Computed values

At the r2SCAN meta-GGA level, Co2Pt5Zr (I4/mmm, #139) (spins ferromagnetic) shows a formation energy of -0.58 eV per atom.
At the SevenNet-0 (machine-learned potential) level, BaPdGa (P21/c) shows a formation energy of -0.69 eV per atom.
According to HSE06 hybrid DFT, LiCN (Pmmn) has a formation energy of -0.22 eV per atom. Experiment gives LiCN (Pnma) a formation enthalpy of -121 kJ/mol, or -0.418 eV/atom.
At the PET-OMAD-S+D3(BJ) (machine-learned potential) level, Mg4Hg2SeTe5 (P3m1, #156) shows a formation energy of -0.57 eV per atom.
According to optPBE-vdW, Sn2PbCa3O9 (P-3m1, #164) (remark: doubtful: it includes the strain energy of another functional's geometry) has a formation energy of -2.06 eV per atom.
According to GGA-PBEsol, MoSi3C4 (Fmm2, #42) (Amm2 order) (remark: doubtful: it relaxed to a cell whose proportions differ from the given one's by over 8%) has a formation energy of 0.21 eV per atom.
At the PET-MAD-S 1.6 (machine-learned potential) level, InTlF6 (P-3) (remark: doubtful: it relaxed to a cell whose proportions differ from the given one's by over 8%) shows a formation energy of -2.41 eV per atom.
According to mBEEF, Li2SiSO6 (R3, #146) has a formation energy of -2.05 eV per atom.